Relaxed structures from a DFT study of one Ca atom on free-standing monolayer 1T-SnS2 with one S vacancy in the upper face

They can include metastable forms and reference structures, such as a clean host or a free molecule. Learned potentials proposed many of the starting structures, and made any amorphous part.

A slab (CaS31Sn16), relaxed in r2SCAN+rVV10:
48
Lattice="14.6204 0 0 -7.3102 12.6617 0 0 0 17" pbc="T T F"
S -0.141 2.443 6.5
S 4.039 2.273 6.864
S 1.842 5.252 7.133
S -1.964 5.402 7.141
S 5.263 11.392 7.124
S 5.577 5.358 7.243
S -0.059 8.439 7.232
S 1.762 11.595 7.25
S 7.379 2.129 7.305
S 11.015 2.087 7.304
S 3.614 8.354 7.269
Sn 1.838 1.51 7.388
S 9.123 5.375 7.352
S -3.729 8.588 7.422
S -1.871 11.589 7.359
S 7.294 8.515 7.481
S -5.472 11.817 7.549
Sn -0.12 4.225 8.406
Sn 3.717 4.237 8.533
Sn 12.887 0.916 8.697
Sn 10.95 4.242 8.724
Sn -1.847 7.397 8.727
Sn 1.786 7.35 8.678
Sn 0.018 10.53 8.745
Sn 3.553 10.496 8.695
Sn 5.591 1.027 8.782
Sn 9.213 1.037 8.755
Sn 7.361 4.246 8.768
Sn 5.422 7.34 8.822
Sn 9.116 7.495 8.942
Sn 6.91 10.559 8.892
Sn -3.522 10.561 9.022
S 1.723 2.662 9.602
S 5.418 3.179 10.116
S -1.759 3.337 10.081
S 0.022 6.19 10.061
S 7.41 0.013 10.222
S 9.163 3.166 10.223
S 3.56 6.135 10.161
S -3.647 6.346 10.239
S 1.795 9.443 10.186
S 3.664 12.577 10.198
S 7.263 6.312 10.304
S 5.17 9.298 10.339
S -1.683 9.406 10.293
Ca -5.973 12.538 10.34
S -3.317 12.624 10.431
S -5.29 9.623 10.5

A slab (CaS31Sn16), relaxed in r2SCAN+rVV10:
48
Lattice="14.6204 0 0 -7.3102 12.6617 0 0 0 17" pbc="T T F"
S 5.402 11.382 6.447
S 0.139 2.364 6.672
S 7.295 8.195 6.705
S 10.857 2.156 6.812
S -5.475 11.558 6.793
S 7.238 2.068 6.93
S 5.435 5.086 6.855
S 9.159 5.187 6.939
S -3.622 8.394 6.9
S 0.025 8.432 6.931
S 3.707 8.453 6.944
S -1.845 11.577 6.924
S 1.801 11.583 6.891
S -1.831 5.254 6.989
S 1.868 5.292 6.982
S 3.483 1.992 7.131
Sn 12.931 1.003 7.661
Sn 7.309 10.365 7.823
Sn 5.47 7.169 8.174
Sn 9.089 1.044 8.347
Sn 9.193 7.311 8.344
Sn 3.689 10.624 8.317
Sn 0.02 4.199 8.423
Sn 7.308 4.152 8.38
Sn -1.807 7.364 8.414
Sn 1.836 7.38 8.432
Sn -3.671 10.52 8.359
Sn -0.004 10.523 8.389
Sn 5.402 0.989 8.459
Sn 3.611 4.156 8.476
Sn 11.006 4.156 8.452
Sn 1.622 0.978 8.667
S 9.042 9.483 9.664
S 5.774 10.154 9.741
S 3.771 6.38 9.849
S 7.264 6.36 9.764
S -1.829 9.463 9.846
S 1.907 9.495 9.826
S -0.029 12.644 9.838
S 9.124 3.136 9.857
S -1.772 3.183 9.945
S 5.493 3.155 9.892
S 0.011 6.326 9.881
S 10.943 6.292 9.876
S -3.614 12.499 9.949
S 3.396 12.578 9.904
S 1.821 3.333 10.009
Ca 13.24 0.442 10.553

A slab (CaS31Sn16), relaxed in r2SCAN+rVV10:
48
Lattice="14.6204 0 0 -7.3102 12.6617 0 0 0 17" pbc="T T F"
Ca 12.904 1.15 6.239
S 5.438 11.385 7.322
S 7.322 8.192 7.42
S -5.491 11.569 7.515
S 0.111 2.341 7.594
S -3.652 8.442 7.621
S 3.626 8.437 7.596
S -0.006 8.479 7.621
S 1.797 11.652 7.638
S 7.31 2.093 7.746
S 5.451 5.179 7.675
S 9.182 5.181 7.701
S -1.846 5.275 7.723
S 1.838 5.307 7.701
S -1.838 11.64 7.654
S 3.553 2.059 7.87
S 11.043 2.075 7.862
Sn 7.336 10.336 8.606
Sn 5.461 7.345 9.028
Sn 3.625 10.561 9.028
Sn 9.162 7.35 9.069
Sn -1.826 7.425 9.115
Sn 1.821 7.407 9.11
Sn -3.681 10.575 9.079
Sn -0.035 10.55 9.104
Sn 5.429 1.043 9.225
Sn 9.104 1.02 9.234
Sn 3.63 4.219 9.222
Sn 7.299 4.197 9.177
Sn 0.02 4.29 9.194
Sn 10.991 4.263 9.26
Sn 1.711 1.028 9.457
Sn 12.967 1.016 9.646
S 5.618 9.645 10.334
S 9.008 9.55 10.409
S 7.306 6.368 10.537
S 1.84 9.51 10.537
S -3.694 6.4 10.627
S -0.012 6.405 10.603
S 3.712 6.416 10.588
S -1.859 9.503 10.561
S -0.03 12.633 10.628
S 5.492 3.184 10.674
S 9.155 3.161 10.653
S -3.539 12.497 10.719
S 3.518 12.506 10.675
S -1.81 3.343 10.761
S 1.815 3.412 10.753

A slab (CaS31Sn16), relaxed in r2SCAN+rVV10:
48
Lattice="14.6204 0 0 -7.3102 12.6617 0 0 0 17" pbc="T T F"
Ca 0.021 0.312 6.188
S 7.31 8.162 7.447
S -5.464 11.43 7.364
S 5.49 11.466 7.394
S -0.01 2.404 7.632
S 5.44 5.184 7.715
S 9.182 5.183 7.717
S -3.63 8.453 7.67
S 0.002 8.474 7.702
S 3.636 8.459 7.675
S -1.819 11.622 7.682
S 1.832 11.622 7.69
S 7.313 2.102 7.754
S -1.823 5.305 7.783
S 1.822 5.305 7.78
S 3.543 2.057 7.889
S 11.078 2.058 7.903
Sn 7.316 10.308 8.609
Sn 5.455 7.336 9.087
Sn 9.166 7.336 9.085
Sn -3.605 10.557 9.137
Sn 5.459 1.054 9.225
Sn 9.163 1.054 9.235
Sn 7.31 4.195 9.202
Sn -1.822 7.409 9.191
Sn 1.824 7.408 9.19
Sn 0.003 10.562 9.158
Sn 3.608 10.556 9.155
Sn 3.63 4.213 9.257
Sn 10.987 4.217 9.266
Sn -0.003 4.315 9.297
Sn 1.708 1.049 9.516
Sn 12.912 1.057 9.534
S 5.624 9.614 10.391
S 9 9.62 10.387
S 7.309 -0.001 10.633
S 3.71 6.391 10.65
S 7.31 6.377 10.57
S -1.836 9.501 10.628
S 1.835 9.497 10.634
S 5.487 3.179 10.693
S 9.128 3.182 10.7
S 0.002 6.417 10.701
S 10.907 6.398 10.652
S -3.515 12.505 10.722
S 3.513 12.504 10.738
S -1.82 3.373 10.812
S 1.815 3.351 10.8

A slab (CaS31Sn16), relaxed in r2SCAN+rVV10:
48
Lattice="14.6204 0 0 -7.3102 12.6617 0 0 0 17" pbc="T T F"
Sn 7.073 10.436 6.178
S 3.866 2.237 7.444
S 0.025 2.201 7.533
S 1.836 5.307 7.648
S 5.327 11.52 7.601
S -5.553 11.615 7.625
S 7.425 2.131 7.706
S -1.86 5.282 7.699
S 5.534 5.362 7.732
S -3.677 8.437 7.708
S -0.035 8.437 7.668
S 3.635 8.43 7.744
S -1.861 11.594 7.663
S 1.816 11.611 7.746
S 9.187 5.284 7.789
S 7.304 8.43 7.817
S 11.155 2.016 7.95
Sn 1.979 1.251 8.642
Sn 5.534 1.069 9.066
Sn -0.002 4.224 9.089
Sn 3.684 4.282 9.09
Sn -0.018 10.548 9.14
Sn 7.344 4.24 9.192
Sn -1.817 7.383 9.163
Sn 1.796 7.384 9.156
Sn -3.665 10.518 9.176
Sn 9.174 1.038 9.257
Sn 11.005 4.199 9.261
Sn 5.425 7.427 9.291
Sn 9.196 7.415 9.289
Sn 3.6 10.504 9.255
Sn 12.944 1.02 9.559
Ca 7.219 10.74 9.601
S 3.45 0.091 10.387
S 1.848 3.058 10.441
S 7.22 0.011 10.618
S 5.455 3.151 10.559
S 0.014 6.308 10.6
S -1.81 9.52 10.613
S 1.731 9.466 10.639
S 9.129 3.17 10.7
S -1.746 3.328 10.748
S -3.606 6.33 10.683
S 3.604 6.259 10.653
S 7.312 6.362 10.665
S -5.298 9.461 10.75
S 5.231 9.394 10.822
S 3.504 12.551 10.772

A slab (CaS31Sn16), relaxed in r2SCAN+rVV10:
48
Lattice="14.6204 0 0 -7.3102 12.6617 0 0 0 17" pbc="T T F"
S -5.255 11.327 6.498
S 3.983 2.371 6.875
S -3.613 8.27 7.148
S 5.179 11.532 7.127
S -1.844 11.64 7.146
S -0.032 8.403 7.243
S 7.425 2.158 7.253
S 5.53 5.332 7.313
S 3.608 8.4 7.259
S 7.313 8.5 7.305
S 1.729 11.623 7.282
Sn 2.224 0.841 7.396
S -1.739 5.147 7.427
S 9.215 5.219 7.358
S 1.791 5.258 7.366
S 11.019 2.068 7.489
S 0.187 2.025 7.556
Sn -3.713 10.453 8.417
Sn 5.522 1.109 8.546
Sn -1.829 7.373 8.735
Sn 9.147 7.371 8.728
Sn -0.055 10.544 8.692
Sn 3.555 10.5 8.703
Sn 7.235 10.713 8.691
Sn 9.065 1.035 8.832
Sn 3.682 4.338 8.792
Sn 7.355 4.259 8.776
Sn 1.816 7.423 8.755
Sn 5.503 7.47 8.76
Sn 12.599 0.712 8.899
Sn 11.047 4.157 8.948
Sn 0.074 4.342 9.023
S 3.163 0.17 9.613
S 5.46 3.113 10.127
S -5.305 9.477 10.086
S -1.941 9.593 10.072
S 7.092 0.026 10.174
S -3.64 6.338 10.245
S 3.716 6.422 10.23
S 7.322 6.361 10.229
S 1.766 9.504 10.197
S 5.416 9.557 10.201
Ca 0.562 1.236 10.347
S 9.097 3.145 10.312
S -0.009 6.508 10.301
S 3.328 12.5 10.348
S 1.961 3.493 10.441
S -1.622 3.276 10.502

A slab (CaS31Sn16), relaxed in r2SCAN+rVV10:
48
Lattice="14.6204 0 0 -7.3102 12.6617 0 0 0 17" pbc="T T F"
S -5.403 11.418 6.447
S -0.141 2.402 6.675
S 7.324 8.23 6.71
S 3.762 2.193 6.816
S 5.471 11.591 6.792
S 7.38 2.105 6.933
S 9.183 5.124 6.86
S 5.459 5.223 6.944
S 3.62 8.429 6.904
S -3.709 8.488 6.948
S -0.027 8.466 6.934
S -1.802 11.618 6.892
S 1.843 11.612 6.926
S -1.869 5.327 6.985
S 1.829 5.288 6.995
S 11.135 2.029 7.132
Sn 1.688 1.04 7.661
Sn 7.309 10.401 7.822
Sn 9.148 7.206 8.181
Sn 5.529 1.079 8.348
Sn 5.425 7.347 8.349
Sn -3.69 10.659 8.315
Sn -0.022 4.234 8.427
Sn 7.311 4.188 8.385
Sn -1.837 7.415 8.436
Sn 1.804 7.399 8.418
Sn 0.002 10.559 8.392
Sn 3.669 10.556 8.362
Sn 9.217 1.025 8.46
Sn 3.613 4.191 8.458
Sn 11.007 4.192 8.479
Sn 12.998 1.013 8.666
S 5.575 9.519 9.667
S -5.776 10.186 9.738
S 7.337 0.019 9.839
S 7.354 6.397 9.77
S -1.911 9.531 9.827
S 1.826 9.499 9.85
S 1.77 3.214 9.948
S 5.495 3.171 9.861
S 9.126 3.189 9.895
S 3.675 6.327 9.882
S -0.013 6.361 9.885
S 10.849 6.417 9.853
S -3.397 12.611 9.905
S -1.823 3.368 10.012
S 3.61 12.534 9.95
Ca 1.379 0.469 10.553

A slab (CaS31Sn16), relaxed in r2SCAN+rVV10:
48
Lattice="14.6204 0 0 -7.3102 12.6617 0 0 0 17" pbc="T T F"
S 3.846 2.223 6.435
S 0.04 2.151 6.49
S -5.429 11.624 6.489
S 1.818 5.271 6.629
S -0.029 8.427 6.63
S 5.271 11.486 6.574
S -1.839 11.604 6.629
S 7.394 2.14 6.68
S -1.849 5.276 6.662
S 5.548 5.337 6.68
S -3.668 8.426 6.662
S 3.665 8.404 6.72
S 1.798 11.637 6.72
S 11.009 2.072 6.807
S 9.158 5.29 6.756
S 7.297 8.502 6.807
Sn 2.017 1.167 7.653
Sn 12.934 1.008 8.073
Sn 5.532 1.061 8.06
Sn -0.014 4.23 8.094
Sn 3.683 4.264 8.06
Sn -1.827 7.389 8.115
Sn 1.803 7.38 8.117
Sn -3.656 10.538 8.094
Sn -0.019 10.537 8.117
Sn 7.338 10.701 8.072
Sn 9.134 1.059 8.215
Sn 7.338 4.239 8.173
Sn 11.004 4.223 8.229
Sn 5.481 7.384 8.214
Sn 9.157 7.422 8.229
Sn 3.599 10.521 8.156
S 3.516 0.074 9.415
S 1.82 3.012 9.415
S 5.455 3.152 9.544
S 7.239 0.02 9.605
S -3.633 6.346 9.636
S 0.017 6.325 9.572
S 3.635 6.263 9.605
S -1.827 9.517 9.572
S 1.774 9.468 9.588
S 9.134 3.158 9.671
S -1.748 3.328 9.67
S 7.3 6.335 9.671
S -5.304 9.488 9.67
S 5.213 9.365 9.833
S 3.404 12.497 9.833
Ca 5.854 11.823 10.565

A slab (CaS31Sn16), relaxed in r2SCAN+rVV10:
48
Lattice="14.6204 0 0 -7.3102 12.6617 0 0 0 17" pbc="T T F"
S -5.124 11.58 6.499
S 7.256 8.047 6.868
S -0.08 2.43 7.122
S -3.686 8.461 7.136
S -1.652 11.68 7.143
S 9.16 5.173 7.244
S 0.025 8.513 7.236
S 3.611 2.101 7.302
S 5.463 5.228 7.307
S -1.886 5.375 7.271
S 1.847 5.36 7.252
S 7.402 2.093 7.354
S 3.659 8.507 7.363
Sn 7.698 10.336 7.389
S 1.99 11.617 7.426
S 11.035 2.106 7.483
S 5.657 11.51 7.55
Sn -3.594 10.673 8.41
Sn 9.119 7.343 8.534
Sn 1.659 1.064 8.69
Sn 5.506 1.078 8.725
Sn 0.001 4.357 8.694
Sn 1.797 7.401 8.748
Sn -1.841 7.46 8.682
Sn 0.016 10.582 8.731
Sn 3.6 4.185 8.756
Sn 7.304 4.184 8.77
Sn 10.954 4.315 8.823
Sn 5.402 7.327 8.786
Sn 9.24 1.039 8.946
Sn 12.999 1.416 8.892
Sn 3.594 10.451 9.025
S 8.751 9.859 9.605
S 7.353 6.399 10.118
S -1.962 9.568 10.064
S -3.545 12.539 10.081
S 7.316 0.005 10.242
S 1.748 3.219 10.197
S 5.469 3.163 10.225
S 3.614 6.257 10.225
S -0.033 6.404 10.188
S 10.841 6.529 10.163
S 9.143 3.236 10.306
S -1.845 3.554 10.339
S 1.675 9.437 10.297
Ca 6.536 11.583 10.34
S 5.277 9.241 10.436
S 3.669 12.454 10.501

A slab (CaS31Sn16), relaxed in r2SCAN+rVV10:
48
Lattice="14.6204 0 0 -7.3102 12.6617 0 0 0 17" pbc="T T F"
Sn 1.777 1.321 6.178
S 7.271 8.197 7.443
S 5.381 11.54 7.533
S -0.035 2.293 7.601
S 3.597 8.42 7.649
S -5.56 11.664 7.626
S 5.399 5.19 7.733
S 9.142 5.169 7.706
S -1.872 5.287 7.746
S 1.793 5.302 7.745
S -3.696 8.48 7.664
S -0.048 8.476 7.67
S -1.87 11.63 7.709
S 1.771 11.633 7.7
S 3.628 2.123 7.819
S 7.293 2.066 7.79
S 11.107 1.997 7.949
Sn 7.182 10.324 8.64
Sn 5.41 7.333 9.09
Sn 9.117 7.338 9.065
Sn -1.868 7.406 9.141
Sn 3.616 10.553 9.091
Sn 7.276 4.184 9.192
Sn 1.779 7.417 9.158
Sn -0.027 10.546 9.165
Sn -3.666 10.579 9.178
Sn 5.453 0.993 9.29
Sn 9.143 1.034 9.261
Sn 10.963 4.201 9.256
Sn -0.021 4.294 9.254
Sn 3.557 4.252 9.292
Sn 12.865 0.945 9.556
Ca 1.582 1.04 9.602
S 5.552 9.536 10.442
S 8.921 9.631 10.387
S -0.057 6.432 10.64
S 7.275 6.364 10.559
S 10.876 6.406 10.618
S -1.874 9.472 10.615
S 1.82 9.498 10.602
S 5.422 3.151 10.665
S 9.095 3.173 10.7
S 3.658 6.413 10.653
S 3.522 12.513 10.747
S -0.008 12.621 10.684
S -1.842 3.353 10.771
S 1.755 3.437 10.822
S -3.566 12.522 10.751
